Calculated properties

ordered Hf0.5Zr0.5O2 [Cmmm], Be_Zr by HSE => distance between Be and its nearest neighbor O in the +3 charge state 1.56 Å, Δr(Be) from the lattice site, q = +3 1.34 Å, distance between Be and its nearest neighbor O in the +2 charge state 1.60 Å, Δr(Be) from the lattice site, q = +2 0.93 Å, distance between Be and its nearest neighbor O in the -2 charge state 1.58 Å, Δr(Be) from the lattice site, q = -2 1.08 Å